Formula; Space group; Case; Theory; Remark; Result
Si(110) surface with all other surface sites capped by H; -; reaction Cl* + H* → HCl(g) (recombinative desorption) at two bonded surface atoms (Si-Cl and Si-H), 1.25 nm² cell; transition-state theory on HSE06-D3(BJ)//r2SCAN+rVV10 with a CCSD(T) cluster correction; "r2SCAN+rVV10 missed its lab check on barriers; the products lie above the transition state"; "log10 of the rate constant in s⁻¹ at 400 °C -7.6; log10 of the rate constant in s⁻¹ at 600 °C -2.7; log10 of the rate constant in s⁻¹ at 800 °C 0.4; log10 of the rate constant in s⁻¹ at 1000 °C 2.5"
amorphous InGaZnO4 (a-InGaZnO4); -; "H atom (neighbours Zn at 1.65 Å (which has 3 O), Zn at 1.71 Å (3 O); nearest O at 2.92 and 3.00 Å) at an O vacancy holding one H (charge +1; as H on metal; the missing O was bonded to 1 Ga and 3 Zn; nearest metals Zn at 1.8 Å, Zn at 1.9 Å, Zn at 2.6 Å, Ga at 3.0 Å and In at 3.4 Å)"; r2SCAN; "such values missed their lab check, which had only other elements; a learned potential made the glass; the sign means little, as η is near 1"; "²H QCC (C_Q) 0.043 MHz; quadrupolar asymmetry parameter ηQ 0.90"
bare Mo(110); -; reacted trisilylamine (split into H7NSi3 (on Mo) and 2 × H (on Mo)), coverage 0.89 per nm²; r2SCAN on r2SCAN+rVV10 geometries; other products may be lower; work function after adsorption 4.50 eV
Ti2AlC; P63/mmc; Ag on Al's site; PBEsol on r2SCAN geometries; not checked against measurements; defect formation energy of dissolved Ag, chemical potentials fixed by bulk Ag and bulk Al 1.26 eV
α-cristobalite SiO2(101) surface with 4.9 single silanol groups per nm²; -; adsorbed product of the step O-H* + MoCl5 → O-MoCl4* + HCl, coverage 0.61 per nm²; r2SCAN on r2SCAN+rVV10 geometries; the product may have lower forms; ΔVL on adsorption with respect to the adsorbate-free substrate 0.10 eV
NH2 on fluorinated monoclinic HfO2(001) with F_br at 7.6 nm⁻²; -; coverage 0.95 per nm², intact; rev-vdW-DF2//r2SCAN+rVV10; "not checked against measurements; one of several forms of this termination; the surface is metastable, as it has a lower form"; adsorption energy E_ads (negative = exothermic) -1.26 eV
Si dangling bond (backed by one Ge, one O and one Si) with As in place of the Si near the interface of HfO2/SiO2 on Si0.75Ge0.25(001) strained to Si; -; 0.6 Å into the Si0.75Ge0.25 from interface 1, the upper (001) face of Si0.75Ge0.25 against SiO2; HSE06; "one site in one model; this method missed its lab check"; Fermi contact coupling of 75As at the atom carrying the most spin, charge state -1 15.0 MHz
polar orthorhombic (Pca21) HfO2 with Y on 6.25% of the cation sites and compensating vacancies on 1.56% of the O sites, with the dopants filling adjacent cation planes in turn, normal to the polar phase's c axis; -; stress-free, Hf30Y2O63 cell, single domain, axis 1 the long one and 3 along the polarization as counted from fluorite; HSE06; not checked against measurements; "C11 367 GPa; C22 406 GPa; C33 399 GPa; C23 131 GPa; C13 106 GPa; C12 143 GPa"
bare Ru(0001); -; "methoxo(methyl)bis(methylcyclopentadienyl)hafnium adsorbed on a full inhibitor layer of aniline (bound by aniline → C6H6N* + ½ H2; 1.9 per nm²), less one molecule per cell,, 1.57 nm² cell"; optB88-vdW//r2SCAN+rVV10; not checked against measurements; molecular E_ads, negative for exothermic adsorption -1.38 eV
Zn-doped zincblende Al0.67Sc0.33N (12.5% cation substitution) with charge-compensating vacancies on 4.17% of the N sites; -; stress-free, one quasi-random Al26Sc16Zn6N46 cell; LDA; not checked against measurements; energy above the wurtzite phase 105.4 meV per formula unit
polar orthorhombic (Pca21) HfO2 with Ce on 6.25% of the cation sites; -; (001) film at -3% biaxial strain, one quasi-random Hf30Ce2O64 cell, single domain, axis 1 the long one and 3 along the polarization as counted from fluorite; PBEsol; "not checked against measurements; functionals disagree widely"; piezoelectric stress coefficient e33 -0.53 C/m²
amorphous In-Ga-Zn oxide (In:Ga:Zn = 1:2:1); -; "Ga atom (bonded to 5 O; to 4 O without the defect; 3.26 Å from the defect) at an O vacancy (charge +2; the missing O was bonded to 3 Ga; nearest metals Ga at 2.5 Å, Ga at 2.7 Å, Ga at 3.3 Å, Zn at 3.3 Å and Zn at 3.4 Å)"; LAK on r2SCAN geometries; "such values missed their lab check; a learned potential made the glass; includes a lasting rearrangement of the glass"; ⁷¹Ga NMR quadrupolar coupling parameter C_Q 22.8 MHz
atomic Al adlayer on Ir(211); -; 1.09 nm² cell; optB88-vdW//rev-vdW-DF2; "not checked against measurements; lies above a mixture of thinner and denser layers in rev-vdW-DF2"; "E_form per adsorbate (mean, 9.1 nm⁻², μ_Al = bulk Al) -1.76 eV; E_form per adsorbate (mean, 11.9 nm⁻², μ_Al = bulk Al) -1.56 eV; E_form per adsorbate (mean, 12.8 nm⁻², μ_Al = bulk Al) -1.44 eV"
the aqueous cleavage of the Si-O bond of Si(OH)F2-OSiH3 (a cluster model of SiO2) by F⁻; -; 3 further explicit waters, etchant at 1 mol/L, associative path; LC-ωPBE-D3(BJ)/SMD//B3LYP-D4; "this method missed its lab check; the change with temperature is unreliable"; log₁₀(k_TST/s⁻¹) per bond (80 °C, [etchant] = 1 M) 2.2
Al0.75Sc0.25N:Mg (layered hexagonal, planarity enforced, Mg = 6.25% of cations, compensating V_N = 2.08% of N sites); -; stress-free, one quasi-random Al33Sc12Mg3N47 cell; r2SCAN+rVV10; not checked against measurements; "a-axis length 3.416 Å; cell parameter c 4.255 Å"
scandium trialuminide; Pm-3m, No. 221; free-standing [100] nanowire (d = 1.73 nm), 56 atoms per repeat, as Al42Sc14; RPBE on rescaled r2SCAN geometries; -; Fermi-level DOS per atom 0.278 states/(eV atom)